Calculated properties

formula & case & functional & d$_{av}$(Mo–O_carboxyl) [angstrom] & mean bond length ⟨Mo–O$_{oxo}$⟩ [angstrom] & Mo–O(H) bond length (avg.) [angstrom] & mean Mo–O(water) bond distance [angstrom] & number of solute–outer water hydrogen bonds with the solute as donor & hydrogen-bond number N$_{HB}$ (donor: outer waters, acceptor: solute) \\
\hline
aqueous [MoO(C3H2O4)(OH)(H2O)2] & octahedral, doublet, ligand bound by 2 carboxyl O; ligand, in any protonation state: malonate & B3LYP-D4/C-PCM with 12 explicit outer waters & 2.045 & 1.675 & 1.946 & 2.217 & 5 & 5 \\